Computed values

1. antipolar Pbca phase of Hf$_{0.5}$Zr$_{0.5}$O$_2$ with Dy substituted on 6.25% of the cation sites and 1.56% of the O sites vacant for charge compensation, zero pressure, one Hf$_{15}$Zr$_{15}$Dy$_2$O$_{63}$ SQS: r2SCAN+rVV10 mean atomic charge of Dy from Bader analysis 2.19 e, mean atomic charge of Hf from Bader analysis 2.73 e, mean atomic charge of Zr from Bader analysis 2.69 e, mean atomic charge of O from Bader analysis -1.36 e
2. Dy-doped monoclinic HfO$_2$ (P21/c) with Dy on 6.25% of cation sites and charge-compensating vacancies on 1.56% of O sites, zero pressure, one Hf$_{30}$Dy$_2$O$_{63}$ SQS: r2SCAN+rVV10 mean atomic charge of Dy from Bader analysis 2.20 e, mean atomic charge of Hf from Bader analysis 2.72 e, mean atomic charge of O from Bader analysis -1.36 e
3. tetragonal P42/nmc Hf$_{0.5}$Zr$_{0.5}$O$_2$ with Dy substituting 18.8% of the cation sites and charge-compensating vacancies on 4.69% of the O sites, zero pressure, one Hf$_{13}$Zr$_{13}$Dy$_6$O$_{61}$ SQS: r2SCAN+rVV10 (remark: the tetragonal cell is distorted, and is tetragonal only on average; nearer to cubic than to tetragonal) mean atomic charge of Dy from Bader analysis 2.22 e, mean atomic charge of Hf from Bader analysis 2.73 e, mean atomic charge of Zr from Bader analysis 2.69 e, mean atomic charge of O from Bader analysis -1.37 e